Simulation summary

Formula & Functional & Remark & E$_{form}$ using CH$_{4}$ gas and H$_{2}$ gas as references [eV] \\
\hline
CH$_{3}$CHCH/Ru(10-11) adsorption system & rev-vdW-DF2 & this method missed its lab check & 1.52 \\